When a (110)-oriented surface of MnRuNiGa (No. 216) (4.1 Å film) is calculated with DFT-r2SCAN, the specific surface energy is 1.99 J/m2.
When a (11-20)-oriented surface of CaNiSi2 (No. 194) (5.8 Å film) is calculated with SevenNet-0 (machine-learned potential), the specific surface energy is 0.83 J/m2.
We ran vdW-DF3-opt1 on a (100)-oriented surface of HfVGe (No. 129) (11.0 Å film) (remark: doubtful: it includes the strain energy of another functional's geometry) and found that its specific surface energy is 2.67 J/m2.
When a (100)-oriented surface of In2BP3 (No. 119) (5.6 Å film) is calculated with MACE-MPA-0 (machine-learned potential), the specific surface energy is 0.45 J/m2.
We ran DFT-PBEsol on a (010)-oriented surface of PtNiCu3 (No. 44) (3.5 Å film) and found that its specific surface energy is 2.04 J/m2.
When the (11-20) surface of Ti3AgS6 (R-3) (11.7 Å film) is calculated with DFT (LDA) (remark: doubtful: it includes the strain energy of another functional's geometry), the specific surface energy is 0.70 J/m2.
When a (001)-oriented surface of Ti2Sn (No. 63) (6.6 Å film) is calculated with DFT-HSE06 (remark: doubtful: it includes the strain energy of another functional's geometry), the specific surface energy is 1.77 J/m2.
We ran PET-OMAD-S (machine-learned potential) on a (110)-oriented surface of Y2Pt2In3 (No. 12) (11.9 Å film) and found that its specific surface energy is 1.24 J/m2.